DFT results

Bi4Au3La3 (space group I-43d, #220), temperature: 900, bands: hse06, doping: 20 by Boltzmann transport at a constant relaxation time (r2SCAN's bands fitted to HSE06's, without spin-orbit coupling) => n-type Seebeck coefficient S (CRTA, n = 10²⁰ cm⁻³, T = 900 K) -238 μV K⁻¹, electron conductivity effective mass m*_c (n = 10²⁰ cm⁻³, T = 900 K) 0.33 m_e, Fermi surface complexity factor at 900 K for an electron concentration of 10²⁰ cm⁻³ 4.9, (S²σ)_max for electron doping (CRTA, τ = 10 fs, T = 900 K) 59.7 μW/(cm K²), peak thermoelectric power factor (PF) for electrons along the most favorable axis at 900 K with a constant relaxation time of 10 fs 59.7 μW/(cm K²), thermoelectric power factor (PF) anisotropy ratio, best/worst axis, with electron doping optimized for the best axis (T = 900 K) 1.0